HSE run on In3Te [Pnma], (001) surface, film thickness 16.1 Å finished: work function = 3.9 eV